We ran ωB97M-V//r²SCAN+rVV10 on Mo(CO)6 adsorbed on clean Si(100)-(2×2), primitive cell, buckled dimers (adsorbed as the whole molecule, 0.85 per square nanometre) (remark: the same calculation in r2SCAN+rVV10 missed its lab check; at best metastable, as a reacted form is lower in r2SCAN+rVV10) and found that its E_ads (negative for stable adsorption) is -0.73 eV.
We ran PBE0-D3(BJ)//ωB97X-D3(BJ) on gaseous Cu(acac)2⁺ (triplet, cation of: bis(acetylacetonato)copper) (remark: the singlet is spin-contaminated, so the true gap is probably about twice this; a ground state's spin is unsure) and found that its ΔE_elec(singlet − triplet) is 0.03 eV.
When a surface Ir atom (bonded to O and 9 Ir, and to Hf of the adsorbate; 1.3 Å below the adsorbate-free surface's top heavy atom) beside intact adsorbed Hf(NMe2)4 on Ir(111), with a quarter layer of O in fcc hollows (2×2) (coverage 0.98 per nm²) is calculated with r²SCAN ΔSCF on r²SCAN+rVV10 geometries (remark: its lab check passed, but had no case like this), the Ir 4f7/2 core-level binding energy relative to EF (calibrated against one experimental peak) is 60.69 eV, the ΔEB(Ir 4f7/2) relative to the substrate line is -0.11 eV, the initial-state term of ΔEB(Ir 4f7/2) relative to the substrate line is -0.25 eV and the final-state contribution to the Ir 4f7/2 core-level shift relative to the substrate peak is 0.14 eV.
We ran r²SCAN+rVV10 on an inhibitor layer of dichlorodimethylsilane (bound by SiMe2Cl2 → SiC2H6* + 2 Cl*) on bare W(110) slab (1.48 nm² periodic slab model) (remark: this method missed its lab check on layers' densities and losses; its electronic state is in doubt) and found that its differential reaction energy per molecule between coverages of 0 and 0.7 nm⁻² is -3.56 eV, its differential reaction energy per molecule between coverages of 0.7 and 1.3 nm⁻² is -3.63 eV, its differential reaction energy per molecule between coverages of 1.3 and 2 nm⁻² is -3.19 eV and its differential reaction energy per molecule between coverages of 2 and 2.7 nm⁻² is -0.88 eV.
We ran CCSD(T)//ωB97X-D3(BJ) on gaseous PO2I (name: iododioxophosphorus) (remark: not checked against measurements) and found that its first vertical ionization energy is 10.88 eV, its adiabatic ionization potential is 10.64 eV, its EA_vert is 0.94 eV, its EA_adiab is 2.33 eV and its vertical detachment energy of the anion is 3.27 eV.
We ran HISS on an O vacancy with added 2 F near the interface of amorphous Al2O3 on amorphous InGaZnO4 (0.6 Å into the amorphous Al2O3 from interface 1) (remark: one site in one model; a lower structure may be missing; includes a wider rearrangement of the stack; not checked against measurements) and found that its passivation reaction energy referenced to F2 molecules, with the Fermi level at mid-gap of amorphous InGaZnO4 (negative = exothermic) is -4.66 eV and its ΔE for passivation by 2 HF with H2 released, negative if exothermic, EF at mid-gap of a-InGaZnO4 is 1.42 eV.
When Ga-doped rocksalt Al0.83Sc0.17N with 8.33% of the cation sites substituted (unstressed, disorder represented by a single Al36Sc8Ga4N48 quasirandom cell) is calculated with DFT-LDA (remark: the same calculation in r2SCAN+rVV10 missed its lab check), the relative energy with respect to the wurtzite phase is 155.9 meV per formula unit.
We ran PBE0-D3(BJ)//ωB97X-D3(BJ) on the gas-phase dissociative ionization e⁻ + Cu(nacnac)(PH3) → Cu(PH3)⁺ + nacnac + 2 e⁻ (nacnac: N,N'-dimethyl-2,4-pentanediiminato) (remark: not checked against measurements) and found that its reaction threshold energy from thermochemistry at 0 K is 9.94 eV.
When Rh2KAs2 [#139] (structure optimized with r2SCAN) is calculated with r²SCAN + spin-orbit coupling, the average carrier speed at the Fermi level is 5.80 ×10⁵ m/s.
We ran r²SCAN ΔSCF on an O atom (of a hydroxyl; neighbours Zn at 1.97 Å (which has 4 O), In at 2.11 Å (6 O); H at 0.984 Å; 0.98 Å from the defect) at interstitial H (charge +1; as a hydroxyl; nearest metals Zn at 2.5 Å, In at 2.7 Å, Zn at 2.8 Å, Ga at 3.0 Å and Zn at 3.0 Å) in amorphous In-Ga-Zn-O (In:Ga:Zn = 1:3:2) (remark: a learned potential made the glass; without the cell's charged background, about 0.2 eV higher per unit of positive charge) and found that its XPS chemical shift ΔEb of the O 1s level relative to its mean in the defect-free film is 1.12 eV.
We ran transition-state theory on ωB97M-V//r²SCAN+rVV10 on the reaction PhSH → SPh* + H* (by S-H scission, opening one of the surface's Si-O bonds; PhSH = benzenethiol) on methylated a-SiO2 slab modeling SiOCH, bearing 2.8 Si-CH3 groups and 1.4 OH groups per nm² (supercell area 1.45 nm², p_gas = 10 Pa) (remark: r2SCAN+rVV10 missed its lab check on sticking probabilities; one patch of a glass that a learned potential made; the saddle may be that of another motion; the slab may have a lower form; with estimated vibrations) and found that its log10 k_fwd (k_fwd in s⁻¹, adsorbed reactant) at 250 °C is -9.8.
When Cl substituting for Rh in an off-center position in RhSi [#62] is calculated with RPBE (remark: not checked against measurements; may depend on the cell's size), the relative formation energy of Cl (most stable site = 0) under extreme Rh-rich conditions, at which a native defect forms at no energy cost is 4.00 eV, the relative formation energy of Cl (most stable site = 0) under extreme Si-rich conditions, at which a native defect forms at no energy cost is 0.00 eV and the formation energy above that of the most favorable Cl site, for chemical potentials at the middle of their allowed range is 1.16 eV.
We ran DFT (PBEsol) on S at the coherent Ir(111)/Ru(0001) interface (A = 0.77 nm² per solute, coincidence lattice of 1:1 surface meshes, azimuthal rotation 0°, Ru strained by 0.5% and 0.5%) (remark: not checked against measurements; an idealized interface, with no sites tried inside the Ru) and found that its lowest segregation energy, referenced to a substitutional site in bulk Ir (negative values favour segregation) is -0.25 eV.
We ran rev-vdW-DF2 with spin-orbit coupling on an 8-layer stack of MoSe2 in AbA BcB CaC AbA BcB CaC AbA BcB stacking (sites lettered from the bottom, anions in capitals) (remark: not checked against measurements) and found that its Ev(Γ) vs. top-surface vacuum level is -5.286 eV, its projected weight of the highest-energy valence band state on layer 1 from the bottom is 0.00 %, its projected weight of the highest-energy valence band state on layer 2 from the bottom is 0.00 %, its projected weight of the highest-energy valence band state on layer 3 from the bottom is 0.00 %, its projected weight of the highest-energy valence band state on layer 4 from the bottom is 0.00 % and its projected weight of the highest-energy valence band state on layer 5 from the bottom is 5 %.
We ran rev-vdW-DF2//r²SCAN+rVV10 on the etch step *Ti + *NH2 + HF(g) → *Ti-F + NH3(g) (HF turning NH2 into NH3; once the site has reacted with 2 HF) on adsorbate-free TiN(100) (in-plane supercell area: 1.16 nm2) (remark: not checked against measurements) and found that its adsorption energy E_ads prior to reaction, with negative values for exothermic adsorption is -0.60 eV, its net reaction energy including product desorption, relative to the separated reactants is -0.59 eV and its ΔE_rxn (separated reactants → separated products, most favourable site found) is -0.69 eV.
We ran r²SCAN+rVV10 on a surface O atom (bonded to H and 2 Hf, and to Si of the adsorbate; 0.2 Å below the adsorbate-free surface's top heavy atom) beside intact adsorbed trisilylamine on hydroxyl-covered monoclinic HfO2(-111) with OH densities of 2.3 nm⁻² (terminal) and 2.3 nm⁻² (bridging) (at a coverage of 0.76/nm²) and found that its internuclear distance of the oxygen-hydrogen bond is 0.96 Å, its shortest O-Hf bond distance is 2.26 Å, its distance from O to its farthest bonded Hf neighbor is 2.54 Å and its length of the O-Si bond to the adsorbed species is 1.90 Å.
When a free-standing (11-20) film of 10 cation layers cut from wurtzite (P63mc) AlN (with 1 H2O taken up on each face per 27 Å² cell) is calculated with r²SCAN on r²SCAN+rVV10 geometries (remark: not checked against measurements; sensitive to the arrangement of H), the vacuum-level difference ΔE_vac between the two sides (absolute value) is 0.00 eV.
When an α-In2Se3/α-In2Se3 bilayer (top layer fourfold side down, bottom layer fourfold side up) undergoing interlayer translation from AcBbA BcCaB to AcBbA CaAbC (strain: +1% biaxial, stacking order: bottom → top, anions: uppercase) is calculated with r²SCAN+rVV10 (remark: not checked against measurements; a layer's own planes slip at some shifts, so it may keep its form only by symmetry), the unit-cell parameter frozen at the single-layer value for the imposed strain is 4.068 Å, the Δ(V_vac,top − V_vac,bottom) is -7.7 mV, the switchable 2D polarisation (half the magnitude of the change in vertical dipole per unit area) is 0.034 pC/m, the interlayer BE is 15.03 meV Å⁻² and the maximum interfacial shear stress between the sliding layers is 322 MPa.
We ran ωB97M-V/SMD//B3LYP-D4 on TS2 of aqueous Si-N scission by OH⁻ (silicon nitride modeled as the cluster SiF3-NHSiH3) (3 further explicit waters, etchant at 1 mol/L, associative path; at this point: H transfer) and found that its Si-N Wiberg bond order (bond to the leaving group) is 0.51, its IAO atomic charge at the Si centre is 1.98 e and its leaving N atom charge (IAO) is -1.05 e.
We ran r2SCAN meta-GGA on magnesium incorporated on the gallium sublattice in GaAs (defect charge of -1) (remark: such values missed their lab check, which had only other elements; one k-point can split like atoms by about 0.3 eV) and found that its initial-state contribution to the Ga 2p XPS binding-energy shift from the pristine crystal, averaged over 12 atoms 4.0 Å from the defect centre is -0.29 eV.
When a Si atom (bonded to N and 3 C; one of 2 alike) of intact adsorbed SiMe3(NHSiMe3) on bare Ru(0001) (coverage 0.99 per nm²) is calculated with RPBE ΔSCF on r²SCAN+rVV10 geometries (remark: not checked against measurements; at best metastable, as a reacted form is lower), the core-level Si 2p3/2 binding-energy shift (relative to Si bonded to N and 3 C in gaseous SiMe3(NHSiMe3), after adding the adsorbate-free surface's work function) is -0.41 eV.
We ran transition-state theory on PBEsol with r²SCAN+rVV10's prefactor on a single Ru adatom on the Ta(110) surface whose outermost layer is one-quarter Au (remark: not checked against measurements; the added element's arrangement is assumed) and found that its per-path rate constant for hopping in the lowest-barrier direction at 25 °C is 6.2e-10 s⁻¹, its per-path rate constant for hopping in the lowest-barrier direction at 100 °C is 1.4e-05 s⁻¹, its per-path rate constant for hopping in the lowest-barrier direction at 250 °C is 1.2 s⁻¹ and its per-path rate constant for hopping in the lowest-barrier direction at 400 °C is 670 s⁻¹.
When the dissociation of gas-phase NbF5(OH2) on electron capture into neutral F and a loose fragment complex of overall formula NbF4(OH2)⁻ is calculated with PBE0-D3(BJ)//ωB97X-D3(BJ) (remark: not checked against measurements), the reaction threshold energy from thermochemistry at 0 K is 4.11 eV.
When the gas-phase ion-pair formation e⁻ + NiOCl → NiO⁺ + Cl⁻ + e⁻ is calculated with r²SCAN-D4//ωB97X-D3(BJ) (remark: not checked against measurements), the reaction threshold energy from thermochemistry at 0 K is 9.48 eV.